Simulation summary

Within PBEsol+D3(BJ), NaAlSiS4 (I-4) (on the lattice of AgAlSiS4) is found to have a conduction-band effective mass of 0.72 mₑ.

Sn$_{2}$HfSe$_{5}$S (#8) was studied in MS-PBEl, where its conduction-band effective mass equals 0.87 mₑ.

Within DFT-PBEsol, Na3MoO4 (I-42m) (remark: doubtful: the gap is so narrow that the bands may be inverted) is found to have a conduction-band effective mass of 1.80 mₑ.

Within TASK, C2H8N4O3 (P21/c) (at 1 GPa) (remark: doubtful) is found to have a conduction-band effective mass of 4.22 mₑ.

GeSc$_{2}$Te$_{4}$ (#119) was studied in DFT (r2SCAN), where its conduction-band effective mass equals 0.46 mₑ.

Ge$_{3}$Sn$_{2}$SiN$_{8}$ (#6) was studied in DFT (r2SCAN), where its conduction-band effective mass equals 0.24 mₑ.

Al$_{3}$GaBP$_{5}$ (#8) ([001] axis strained uniaxially by +2%) was studied in DFT (r2SCAN) (remark: doubtful), where its conduction-band effective mass equals 0.34 mₑ.

C$_{50}$H$_{48}$N$_{6}$S$_{2}$ (#2) was studied in DFT (LDA), where its conduction-band effective mass equals 2.13 mₑ.

SrAlGeH (#156) (+2% biaxial strain in (10$\bar{1}$0), no Poisson relaxation) was studied in DFT (r2SCAN), where its conduction-band effective mass equals 0.26 mₑ.

Within DFT-PBEsol, ScB$_{4}$N$_{5}$ (#82) (remark: doubtful) is found to have a conduction-band effective mass of 0.79 mₑ.

Within optB88-vdW, C$_{12}$O$_{12}$Ru$_{4}$S$_{4}$ (#217) (at 1.5 GPa) is found to have a conduction-band effective mass of 3.23 mₑ.

Ti3Pt2NiSi3 (P3m1) (+2% uniaxial strain along [11-20]) was studied in DFT-PBEsol (remark: doubtful), where its conduction-band effective mass equals 2.04 mₑ.

SiC2N4 (Pn-3m) (+3% biaxial strain in the (001) plane) was studied in DFT-PBEsol, where its conduction-band effective mass equals 0.77 mₑ.

Within DFT (r2SCAN), AgAlHBr$_{3}$ (#1) is found to have a conduction-band effective mass of 1.20 mₑ.

Within DFT (r2SCAN), ZnCdSbN$_{3}$ (#8) (remark: doubtful: the gap is so narrow that the bands may be inverted) is found to have a conduction-band effective mass of 0.05 mₑ.

Within r2SCAN+D3(BJ), K$_{2}$SI$_{3}$Br$_{3}$ (#42) (+0.8% (001) biaxial strain) is found to have a conduction-band effective mass of 0.31 mₑ.

Within rSCAN, pyrite-type MgTe2 (Pa-3) is found to have a conduction-band effective mass of 0.52 mₑ.

BaHfAsPO$_{8}$ (#8) (+1.6% (100) biaxial strain) was studied in mBJ (remark: doubtful), where its conduction-band effective mass equals 1.40 mₑ.

SrTa$_{2}$O$_{6}$ (strontium metatantalate) (#12) (+1.5% biaxial strain in (100), no Poisson relaxation) was studied in hybrid DFT (HSE06), where its conduction-band effective mass equals 1.13 mₑ.

CH$_{3}$Cl$_{3}$Sn (#62) (sheared by +3.6% between the [001] and [010] axes) was studied in PBEsol+D3(BJ), where its conduction-band effective mass equals 0.79 mₑ.

Al2SSe2 (I41md) (-1.2% uniaxial strain along [110]) was studied in DFT (r2SCAN), where its conduction-band effective mass equals 0.42 mₑ.

Within hybrid DFT (HSE06), RbKAgP (#11) is found to have a conduction-band effective mass of 0.41 mₑ.

MgInGaSiO$_{6}$ (#146) was studied in AM05, where its conduction-band effective mass equals 0.31 mₑ.

Within DFT (r2SCAN), Cd$_{5}$S$_{3}$Te$_{2}$ (#44) is found to have a conduction-band effective mass of 0.11 mₑ.